Simulation summary

Formula  Space group  Theory  Result
Ru₂ZnSi  Fm-3m  r2SCAN meta-GGA  mean Bader atomic volume of ruthenium 15.4 Å^3; mean Bader atomic volume of zinc 9.5 Å^3; mean Bader atomic volume of silicon 10.6 Å^3
MgPdSn2  P21/m  r2SCAN meta-GGA  Drude plasma frequency 5.33 eV; root-mean-square Fermi velocity 8.69 ×10⁵ m/s; figure of merit ρ0λ 15.9 ×10⁻¹⁶ Ω m²; minimum plasma frequency 4.31 eV; largest principal plasma frequency 5.87 eV; electrical resistivity times electron mean free path (ρ·λ) for transport along the best axis 13.5 ×10⁻¹⁶ Ω m²